1. gaseous C6H5NHSiH2OSiH2OSiH2OSiH2OH: ωB97X-D3(BJ) magnitude of the dipole moment 2.01 D
2. bare Ru(0001), bis(ethylcyclopentadienyl)ruthenium adsorbed on a full inhibitor layer of isopropanol (bound by iPrOH → C3H7O* + ½ H2; 3.8 per nm²), less one molecule per cell,, 1.57 nm² cell: r²SCAN+rVV10 minimum C(molecule)–Ru(surface) distance 2.39 Å, vertical distance of the precursor's Ru above the undisturbed layer's highest heavy atom 0.7 Å, q<sub>Bader</sub> of the adsorbed molecule -0.07 e
3. amorphous TiO2 with 4.1 OH per nm², reaction O-H* + MoO2Cl2 → O-MoO2Cl* + HCl at a full inhibitor layer of acetylacetone (enol) (bound by Hacac + OH* → C5H7O2* + H2O; 2.0 per nm²), less one molecule per cell,, 1.46 nm² cell: optB88-vdW//r²SCAN+rVV10 (remark: not checked against measurements; from a constrained structure, not a true saddle; one patch of a glass that a learned potential made) TS energy relative to separated reactants -0.46 eV, barrier height measured from the adsorbed state 0.61 eV, E<sub>TS</sub>(inhibited) − E<sub>TS</sub>(uninhibited), each at its best site 0.32 eV
4. two-atom system of uncharged Si and Zn in free space, lowest-energy electronic state found: scalar-relativistic r²SCAN HOMO level at 1.8 Å separation -5.33 eV, HOMO level at 2 Å separation -5.10 eV, HOMO level at 2.2 Å separation -4.92 eV
5. hydroxylated monoclinic HfO<sub>2</sub>(-111) surface (2.3 terminal OH/nm², 2.3 bridging OH/nm²), C atom (bonded to 3 H and O) of intact adsorbed Hf(MeCp)2Me(OMe), areal coverage of 0.76 per square nanometer: r²SCAN ΔSCF on r²SCAN+rVV10 geometries (remark: not checked against measurements) core-level C 1s binding-energy shift (relative to C bonded to 3 H and O in gaseous Hf(MeCp)2Me(OMe)) -0.58 eV, initial-state part of the C 1s shift (relative to C bonded to 3 H and O in gaseous Hf(MeCp)2Me(OMe)) 0.74 eV, final-state (screening) part of the C 1s shift (relative to C bonded to 3 H and O in gaseous Hf(MeCp)2Me(OMe)) -1.32 eV
6. amorphous Al<sub>2</sub>O<sub>3</sub> with 7.2 OH groups/nm², surface Al atom (bonded to 5 O, and to F of the adsorbate; 1.9 Å below the adsorbate-free surface's top heavy atom) beside intact adsorbed XeF2, areal coverage of 0.90 per square nanometer: r²SCAN+rVV10 (remark: one small patch, and a learned potential made the glass; the surface is metastable, as it has a lower form; at best metastable, as a reacted form is lower) shortest Al–O bond length 1.82 Å, Al-O bond length (max) 2.09 Å, r(Al_surf–F_ads) 1.94 Å
7. gas-phase dissociative electron attachment e⁻ + Ta(OEt)4 → Ta(OEt)3 + OEt⁻: ωB97M-V//ωB97X-D3(BJ) (remark: not checked against measurements) thermochemical threshold E<sub>th</sub>(0 K) 2.17 eV
8. surface reaction Al(CH<sub>3</sub>)I<sub>2</sub>_ads → AlI<sub>2</sub>_ads + CH<sub>3</sub>_ads on Al<sub>3</sub>Ta(110), Al termination: harmonic transition-state theory on rev-vdW-DF2 (remark: this method missed its lab check on barriers; the saddle has no imaginary mode on a rigid slab) log10 k<sub>fwd</sub> (s⁻¹) at 200 °C 5.6, log10 k<sub>fwd</sub> (s⁻¹) at 300 °C 6.8, log10 k<sub>fwd</sub> (s⁻¹) at 400 °C 7.6, log10(k<sub>rev</sub>/s⁻¹) at 300 °C, per site at unit coverages 10.1, log10 of the fraction of gas-phase collisions with the surface that lead to reaction at 300 °C 0.0